DD-PBE0 on HSE06 geometries predicts that the complex formed by zirconium-site lanthanum and hafnium-site silicon (La$_{\mathrm{Zr}}$–Si$_{\mathrm{Hf}}$) in HfZrO$_{4}$ (hafnium zirconate) [Pc] (polar orthorhombic phase, Hf and Zr in alternate (001) planes, charge 0, spin 1/2, about C1 symmetry, nucleus: La with 8 O at 2.31 to 2.72 Å, part of the defect, 4.41 Å from the atom with the most spin) (remark: a lower, rearranged state exists; the isotropic part lacks core polarization) has an isotropic part of the ¹³⁹La hyperfine tensor of -0.52 MHz and a lanthanum-139 axial hyperfine parameter b (with A∥ = a + 2b) of 0.26 MHz.
DD-PBE0 on HSE06 geometries predicts that the complex formed by lanthanum-site silicon and a hydrogen interstitial defect (Si$_{\mathrm{La}}$–H$_{\mathrm{i}}$) in A-type lanthanum sesquioxide (charge +1, spin 1/2, about C1 symmetry, nucleus: La with 7 O at 2.40 to 2.85 Å, 3.84 Å from the atom with the most spin) (remark: hardly checked against measurements for such a metal; this charge is never the stable one; probably depends on the cell's size; the orbital term is left out, and may be large; the isotropic part lacks core polarization) has an isotropic part of the ¹³⁹La hyperfine tensor of 37.6 MHz and a lanthanum-139 axial hyperfine parameter b (with A∥ = a + 2b) of 11.2 MHz.
HSE06 gives the complex formed by hafnium-site lanthanum and a hydrogen interstitial defect (La$_{\mathrm{Hf}}$–H$_{\mathrm{i}}$) in orthorhombic HfO$_{2}$ (hafnium(IV) oxide) [Pca2$_{1}$] (charge -1, spin 1/2, about C1 symmetry, nucleus: La with 8 O at 2.26 to 3.02 Å and 1 H at 2.34 Å, part of the defect, 2.34 Å from the atom with the most spin) (remark: this charge is never the stable one; the electron may be partly the host's own; the isotropic part lacks core polarization) an isotropic part of the ¹³⁹La hyperfine tensor of -8.68 MHz and a lanthanum-139 axial hyperfine parameter b (with A∥ = a + 2b) of 4.11 MHz.
HSE06 predicts that La on Hf's site next to interstitial H in HfSiO4 [I41/amd] (charge +1, spin 1/2, about C1 symmetry, nucleus: La with 8 O at 2.24 to 2.50 Å and 1 H at 2.64 Å, part of the defect, 4.79 Å from the atom with the most spin) (remark: the defect's images may have set the spin's place; the isotropic part lacks core polarization) has an isotropic part of the ¹³⁹La hyperfine tensor of 14.7 MHz and a lanthanum-139 axial hyperfine parameter b (with A∥ = a + 2b) of 7.49 MHz.
DD-PBE0 on HSE06 geometries predicts that the complex formed by aluminum-site lanthanum and a hydrogen interstitial defect (La$_{\mathrm{Al}}$–H$_{\mathrm{i}}$) in sapphire (aluminum(III) oxide) (charge 0, spin 1/2, about C1 symmetry, nucleus: La with 9 O at 2.14 to 2.89 Å and 1 H at 2.82 Å, part of the defect, 2.82 Å from the atom with the most spin) (remark: this charge is never the stable one; the isotropic part lacks core polarization) has an isotropic part of the ¹³⁹La hyperfine tensor of -11.6 MHz and a lanthanum-139 axial hyperfine parameter b (with A∥ = a + 2b) of -0.89 MHz.